Computed values

crystal, symmetry, case, theory, remark, result
non-crystalline Ga-Zn oxide of metal composition Ga:Zn = 1:1, -, "O atom (bonded to 2 Ga and 1 Zn; 2.75 Å from the defect) at an O vacancy with one H 2.2 Å away (charge -1; as H on metal; the missing O was bonded to 1 Ga and 3 Zn; the metals nearest to the vacant site are Zn at 1.5 Å, Zn at 1.9 Å, Zn at 2.1 Å, Ga at 2.3 Å and Ga at 3.4 Å)", HSE06 on r2SCAN geometries, such values missed their lab check; a learned potential made the glass; the structure isn't a minimum in HSE06; metals trap two of the electrons, nuclear quadrupole coupling constant C_Q of ¹⁷O 5.30 MHz
"bare CoSi2(111), ending in a Si-Co-Si trilayer", -, "ordered monolayer of the amine C4H11N (R-NH2 → RNH2*, R = butyl), 5.47 molecules per nm², 2 per cell", rev-vdW-DF2, not checked against measurements, work function of the surface without the monolayer 5.31 eV
Ga7AlAs8, F-43m, "Ta on Ga's site, an ordered alloy, on the 4a site with 4 As neighbours at a mean 2.46 Å", DD-RSH-CAM, -, zero-phonon line for electron capture in charge state +1 1.07 eV; Franck-Condon shift dFC for capture of an electron by a center of charge +1 0.09 eV; emission maximum assuming radiative electron capture by a center of charge +1 0.98 eV; photoluminescence linewidth at 300 K for recombination of a conduction-band electron with the defect in charge state +1 0.16 eV
H-covered GaN(000-1) surface, -, "reaction SiH2(g) + H* → SiH3* (insertion in a surface bond) at a surface N atom, 3/4 ML H, 1.05 nm² supercell", HSE06-D3(BJ)//r2SCAN+rVV10, not checked against measurements, barrier height referenced to the adsorbed state 3.14 eV; barrier for the reverse reaction 3.42 eV